First-principles data

formula, case, theory, remark, "Cu 2p3/2 core-level binding energy (CLBE, Fermi-level reference, aligned to one measured peak) [eV]", ΔBE(Cu 2p3/2) vs. the substrate peak [eV], initial-state Cu 2p3/2 chemical shift referenced to the substrate signal [eV], final-state contribution to the Cu 2p3/2 core-level shift relative to the substrate peak [eV]
adsorbate-free Cu(111), "surface Cu atom (bonded to 9 Cu, and to O of the adsorbate; 0.1 Å above the adsorbate-free surface's top heavy atom) beside intact adsorbed tBuCOOH, adsorbed at an areal density of 1.14/nm²", r²SCAN ΔSCF on r²SCAN+rVV10 geometries, "its lab check passed, but had no case like this", 932.46, -0.34, -0.31, -0.03